Task: estimate the r²SCAN result for Nb3 Ta4 Zn1 [P4/mmm].
Answer: Fermi-level density of states 1.12 per eV per atom

Q: What does r²SCAN give for Mg4 N8 Ta3 Ti1 [R-3m]?
A: The Fermi-level density of states is 0.25 per eV per atom.

Task: estimate the r²SCAN result for Sr3Ag4Zn4 [Immm].
Answer: Fermi-level density of states 0.50 per eV per atom

Q: What does r2SCAN+rVV10 give for SrIn8Bi6 [R-3]?
A: The Fermi-level density of states is 0.44 per eV per atom.